Simulation summary

Crystal, Space group, Case, Functional, Result
CoAu2Cu, C2/m, -, RPBE, "near-Fermi-level density of states (DOS, window half-width ≈ 0.2 eV) 0.955 states/eV per atom; mean Fermi velocity ⟨vF⟩ 2.754 10⁵ m/s; near-EF spin polarization -71.38 %; Voigt–Reuss–Hill shear modulus 34.32 GPa; Young's modulus (Voigt–Reuss–Hill average) 95.27 GPa; maximum local spin moment 1.861 μB"
MoReS2Se2, P-6m2, under biaxial strain of +0.5% in the (0001) plane, r²SCAN+D3(BJ), a 3.211 angstrom; lattice parameter c 12.64 angstrom; density 7.422 g/cm^3; average nearest-neighbor distance 2.465 angstrom; shortest S–X distance (X in the first shell) 2.413 angstrom; longest S bond length in the first coordination shell 2.413 angstrom
Ge3Sn2C3, P3m1, +3.6% uniaxial strain along [0001], DFT (PBE), "near-Fermi-level density of states (DOS, window half-width ≈ 0.2 eV) 0.320 states/eV per atom"
As2S3, -, "freestanding sheet, uniaxially strained in-plane by +1%, normal to a shortest lattice vector", HSE06@PBE, computed bandgap 2.76 eV